Crystal  Symmetry  System  Method  Remark  Result
O* on Si-terminated PtSi(011) (b < a < c) pre-covered with 15.8 Si nm⁻²  -  1.58 nm² surface supercell  optB88-vdW//rev-vdW-DF2  the same calculation in rev-vdW-DF2 missed its lab check on clean surfaces; the search may have missed a lower arrangement of the layer  ΔE_form (ref. H2O(g) and H2(g)) -1.13 eV
gaseous SF5Cl  -  name: chloropentafluorosulfur  binary-encounter-Bethe (BEB) theory on G0W0 levels//ωB97X-D3(BJ)  not checked against measurements  total ionisation cross section σ_ion for 200 eV electrons 9.97 Å²; total ionisation cross section σ_ion for 500 eV electrons 6.50 Å²; total ionisation cross section σ_ion for 1000 eV electrons 4.11 Å²
amorphous multicomponent oxide with In, Ga and Zn cations in a mole ratio of 10:1:1  -  O atom (neighbours Ga at 1.90 Å (which has 4 O), In at 2.15 Å (5 O), In at 2.17 Å (5 O)), defect-free, melt-quenched sample 7  LAK ΔSCF on r²SCAN geometries  not checked against measurements; a learned potential made the glass  XPS chemical shift ΔEb of the O 1s level relative to its mean in the defect-free film 0.22 eV
β-Si3N4 (0001) facet functionalized with NH2 at 6.0/nm² and NH at 6.0/nm²  -  C atom (in C12H29N3Ta; bonded to N and 3 C) of the adsorbed product of the step N-H* + Ta(NtBu)(NEt2)3 → N-Ta(NtBu)(NEt2)2* + HNEt2, adsorbed at a surface density of 0.67 × 10¹⁴ per cm²  r²SCAN on r²SCAN+rVV10 geometries  the product may have lower forms  Bader charge on C in the ground state 0.48 e; net Bader charge of the core-ionized carbon atom, core-hole charge included -0.64 e; number of electrons gained by the adsorbate on core-hole formation from Bader analysis, which overestimates the charge transfer 0.12
Mo  Im-3m  ordered alloy with Ca substituting for 1 of 16 Mo atoms, uncharged Mo15Ca ordered cell, symmetry Pm-3m  PBEsol  -  mean a-axis lattice parameter in terms of the host cell 3.151 angstrom
α-Al2O3  R-3c  Zn(Al)-C(Al) pair, charge -1, spin 1/2, about C1 symmetry, nucleus: Zn with 6 O at 1.92 to 2.20 Å, part of the defect, 2.84 Å from the atom with the most spin  DD-PBE0 on HSE06 geometries  -  ⁶⁷Zn quadrupolar coupling constant CQ 17.7 MHz; spin-up minus spin-down electron count in the atom's Voronoi cell 0.001 electrons
α-quartz SiO2  P3221  Sn on Si's site next to interstitial Cu, charge 0, spin 1/2, about C1 symmetry, nucleus: Si with 4 O at 1.59 to 1.62 Å, 3.21 Å from the atom with the most spin  r²SCAN on HSE06 geometries  this charge is never the stable one; the isotropic part lacks core polarization  ²⁹Si a_iso -3.67 MHz; ²⁹Si dipolar hyperfine coupling T (A∥ = a_iso + 2T) -1.22 MHz
Y_W in a-Ta40W35Si25  -  unweighted average over sites  RPBE on r²SCAN geometries  not checked against measurements; a learned potential made the glass; some hops end in hardly any well; only 1 site gave a value; sites were chosen for an easy hop of the host's atom  vacancy-mediated migration barrier into an adjacent W vacancy 1.45 eV